Calculations on monoclinic C2ZnN2Te2 [C2/m] (at 0.5 GPa) with rVV10 yield a volume of 22.5 Å³/atom.
Calculations on In7GaSe4S4 [P3m1] (at 2 GPa) with CHGNet 0.3.0+D3(BJ) (machine-learned potential) yield a volume of 24.8 Å³/atom.
Calculations on tetragonal Sc2Ag [I4/mmm] with DFT-HSE06 yield a calculated band gap of 0.00 eV.
Calculations on gamma TiAl (+3% shear strain between [110] and [001]) with PET-OMAD-S (machine-learned potential) yield an energy relative to the unstrained cell of 4.852 meV/atom and a shear stress of 3.279 GPa.
Calculations on monoclinic La2NiPtO6 [C2/m] (spins up-up-down) with WC yield a magnetic moment of 0.07 μB/atom.
Calculations on monoclinic C4H12CuN2O4 [P2_1/c] with optB86b-vdW+U (remark: doubtful) yield a hole mass (harmonic mean over directions) of 5.944 m_e.
Calculations on orthorhombic Au3Al [Immm] with optB86b-vdW yield a density of states within about 0.2 eV of the Fermi level of 0.237 states/eV per atom and a mean Fermi velocity of 9.310 10⁵ m/s.
Calculations on trigonal Hf3B2N [P-3m1] (+2.4% uniaxial strain along [0001], other dimensions held) with DFT-r2SCAN yield a mean distance to the nearest neighbour of 2.368 Å, a shortest distance from B to its first shell of neighbours of 2.396 Å and a longest distance from B to its first shell of neighbours of 2.397 Å.
With DFT-r2SCAN, we obtain for tetragonal Mg2HgZn2Te5 [I-4m2] a volume of 31.9 Å³/atom.
With rev-vdW-DF2, we obtain for trigonal VPt3Se6Te2 [P3m1] (-2% uniaxial strain along [11-20]) a magnetic moment of 0.13 μB/atom.
With DFT (LDA), we obtain for orthorhombic Na2AgP [Cmcm] (remark: doubtful: it includes the strain energy of another functional's geometry) a formation energy of -0.35 eV/atom.
With SevenNet-0 (machine-learned potential), we obtain for monoclinic LuNbSe4 [C2/c] a volume of 24.4 Å³/atom.
Calculations on monoclinic SiMnSe4 [C2/m] (-0.5% biaxial strain in the (100) plane) with PBEsol+DMFT yield a largest lasting moment of a d shell in the paramagnet of 3.121 μB and a largest instantaneous moment of a d shell of 3.360 μB.
With PET-OMat-S (machine-learned potential), we obtain for orthorhombic NaHg2GaS4 [Ama2] a bulk modulus of 44 GPa.
Calculations on litharge (PbO) (+1% uniaxial strain along [100]) with DFT (LDA) yield an electron effective mass of 0.30 m_e.
Calculations on Fe5PtPdNi3 [Amm2] with PET-OMat-S (machine-learned potential) yield a bulk modulus of 158 GPa.
With DFT (LDA), we obtain for trigonal Hf3Ta2WN6 [P3m1] (-1.5% uniaxial strain along [11-20]) a calculated band gap of 0.00 eV.
With DFT-HSE06, we obtain for orthorhombic Sc3InAl2N6 [Amm2] a lattice constant a of 4.425 Å, a lattice constant b of 4.441 Å, a lattice constant c of 12.99 Å, a density of 5.043 g/cm³, a mean distance to the nearest neighbour of 2.083 Å and a shortest distance from N to its first shell of neighbours of 2.002 Å.
With HSE12s, we obtain for triclinic Lu4Sc2CoO12 [P1] a largest spin moment on one atom of 2.516 μB.
With rSCAN, we obtain for tetragonal HfFeAl5 [P4/mmm] (-2.4% biaxial strain in the (110) plane) (remark: doubtful: the average over energy may be far from the value at the Fermi level itself, and can even change the other way) a density of states within about 0.2 eV of the Fermi level of 0.354 states/eV per atom.
With DFT-PBEsol, we obtain for trigonal InGa4AlN6 [P3] (-0.5% uniaxial strain along [0001]) an onset of strong absorption (10 per μm) of 3.418 eV, a reflectance at 589 nm of 20.86 %, a refractive index at 589 nm of 2.641, an extinction coefficient at 589 nm of 0.303, a refractive index at 193 nm of 2.592 and an extinction coefficient at 193 nm of 1.422.
With DFT-HSE06, we obtain for tetragonal Ca2IrNi3P4 [P-4m2] a volume of 14.6 Å³/atom.
Calculations on Y4Ir7Pb6 [Im-3m] (+0.5% uniaxial strain along [001]) with PET-MAD-S 1.6 (machine-learned potential) yield a volume of 20.6 Å³/atom.
Calculations on NbRu5PtAl5 [I-4m2] with DFT-HSE06 yield a formation energy of -1.00 eV/atom.